{"formula": "tetragonal Hf2TiGe2", "sg": "P4/mbm", "case": "(100) surface, 10.3 Å thick film", "xc": "DFT (LDA)", "electronic DOS in a window of about ±0.2 eV centered on the Fermi energy [states/eV per atom]": 1.113}
{"formula": "monoclinic Cu2CdGeSeTe3", "sg": "Cm", "xc": "DFT (PBEsol)", "electronic DOS in a window of about ±0.2 eV centered on the Fermi energy [states/eV per atom]": 0.055}
{"formula": "ScAlGe", "case": "(100) thin film, approximately 8 Å thick, indexed in the ordered unit cell, with In on the outermost Al sites", "xc": "WC", "electronic DOS in a window of about ±0.2 eV centered on the Fermi energy [states/eV per atom]": 0.485}
{"formula": "monoclinic SrCa4Au2", "sg": "P21/m", "case": "(001) surface, 8.1 Å thick film", "xc": "HSE12s+SOC", "electronic DOS in a window of about ±0.2 eV centered on the Fermi energy [states/eV per atom]": 0.567}